- ScIrAs (space group P-62m): r²SCAN calculated band gap 0.0 eV
- ZnBeSi<sub>2</sub>As<sub>4</sub> (space group I-4): HSE calculated band gap 1.8 eV
- HfSc<sub>5</sub>N<sub>5</sub> (space group C2/m): r²SCAN calculated band gap 0.0 eV
- AgAlTe2 (space group I-42d): DD-RSH-CAM with spin-orbit coupling calculated band gap 2.3 eV; vs observed: band gap = 2.35 eV (chalcopyrite)
- MoLa<sub>6</sub>O<sub>12</sub> (space group R-3): HSE calculated band gap 3.7 eV
- potassium dithionate (space group P321): DD-RSH-CAM calculated band gap 10.3 eV
- Zn<sub>2</sub>MgP<sub>2</sub> (space group P-3m1): G0W0 with spin-orbit coupling calculated band gap 1.4 eV
- Sc<sub>2</sub>MgO<sub>4</sub> (space group Fd-3m): DD-RSH-CAM calculated band gap 7.6 eV